Calculations on C7H10Cl3NO4 (space group P31, #144) with HSE06 yield a calculated energy gap of 5.79 eV.
With HSE06, we obtain for TlMgScCl6 (space group P-31c, #163) a calculated energy gap of 4.52 eV.
Calculations on NaLiPuO3 (space group P21/m, #11) with HSE06 yield a calculated energy gap of 2.63 eV.
With HSE06, we obtain for Na2MnGeSe4 (space group I-4, #82) a calculated energy gap of 2.32 eV.